C₁₈Cl₁₂ (C2/c) was studied in rVV10, where its m_e* equals 2.25 m_0. MgHg2Zn3Te6 (Pmm2) (at 3 GPa) was studied in HLE17, where its m_e* equals 0.12 m_0. Within rVV10, C₅H₅N₃O (P1̄) is found to have a m_e* of 2.11 m_0. GaAl₃Ba₂Se₈ (Pm) was studied in DFT-PBEsol, where its m_e* equals 0.50 m_0. K₄RbCsCl₆ (C2/m) was studied in DFT-PBEsol, where its m_e* equals 0.43 m_0. Within rVV10, CoTeCl (C2/m) (remark: doubtful) is found to have a m_e* of 0.66 m_0. BaSnHf2O6 (Fm-3m) was studied in DFT-PBEsol, where its m_e* equals 0.35 m_0. Within mBEEF, CaCsP (P4/nmm) is found to have a m_e* of 0.60 m_0. NbLiS₃ (R3̄) was studied in DFT-PBEsol, where its m_e* equals 0.83 m_0. YBi₂S₄I (C2/m) was studied in HLE17, where its m_e* equals 0.26 m_0. Fr₂AsOF₅ (I4mm) was studied in DFT (LDA), where its m_e* equals 0.64 m_0. C₁₆H₁₂N₂O₈PtS₄ (P1̄) (under an applied pressure of 2 GPa) was studied in HISS+SOC, where its m_e* equals 1.09 m_0. Within DFT-PBEsol, MgRbAs (P4/nmm) (at the lattice parameters of RbMgSb) is found to have a m_e* of 0.10 m_0. Within DFT-r2SCAN, MnMg₄STe₄ (I4̄) (remark: doubtful) is found to have a m_e* of 0.87 m_0. Within DFT-PBEsol, Sn₂PbSrO₆ (I4̄2m) (-1.5% (100) biaxial strain) is found to have a m_e* of 0.42 m_0. Within DFT-PBEsol, gahnite (Al₂ZnO₄) (+0.5% axial strain in the [110] direction) is found to have a m_e* of 0.34 m_0. Within rVV10, C6H18N8O6S2 (P-1) (-3.6% biaxial strain in the (001) plane) is found to have a m_e* of 2.49 m_0. Within DFT (LDA), Y₂Se₃ (P3̄m1) ([11̄00]–[0001] shear strain: +2.25%) (remark: doubtful) is found to have a m_e* of 0.36 m_0. Within BLYP, Ag₃YLa₂O₆ (C2/m) is found to have a m_e* of 0.68 m_0. Within optPBE-vdW, Mg2SnTe4 (I-42m) is found to have a m_e* of 0.54 m_0. C₈H₆O₄S₂W (P1̄) (under an applied pressure of 2 GPa) was studied in r²SCAN+D3(BJ) (remark: doubtful: the cell isn't fully relaxed), where its m_e* equals 3.16 m_0. Within DFT-r2SCAN, FeCaCl₅ (C2/c) (remark: not the ground state; doubtful) is found to have a m_e* of 1.18 m_0. Ag₂SiSe₂S (Cmc2₁) was studied in DFT-PBEsol, where its m_e* equals 0.14 m_0. Within DFT-r2SCAN, AlGa₂As₃ (Cm) is found to have a m_e* of 0.08 m_0. Zn₂Sb₂O₇ (C2/m) (+1.2% axial strain in the [001] direction) was studied in DFT-HSE06, where its m_e* equals 0.31 m_0. C₆H₈N₁₀O₁₀ (P1̄) (under an applied pressure of 1.5 GPa) was studied in rVV10, where its m_e* equals 3.74 m_0. ZnO (R3m) (-3% (101̄0) biaxial strain, out-of-plane dimension fixed) was studied in DFT-r2SCAN, where its m_e* equals 0.20 m_0. In experiments on unstrained ZnO (P63mc), the electron mass is 0.28 m_e (density-of-states). layered perovskite Nb₂Sr₂O₇ (Cmc2₁) (-4.5% (001) biaxial strain, out-of-plane dimension fixed) was studied in DFT-r2SCAN, where its m_e* equals 1.19 m_0. Al₅In₂As₄P₃ (R3m) (under an applied pressure of 0.5 GPa) was studied in DFT-PBEsol, where its m_e* equals 0.35 m_0. Sr₄SeTe₃ (Cmmm) (-2.4% axial strain in the [100] direction) was studied in MVS (remark: doubtful), where its m_e* equals 0.36 m_0. C₄Cl₄S₃ (P1̄) (under an applied pressure of 1 GPa) was studied in EV93, where its m_e* equals 2.10 m_0. Within vdW-DF, LiCa2AgCl6 (R3) (at 1.5 GPa) is found to have a m_e* of 0.57 m_0.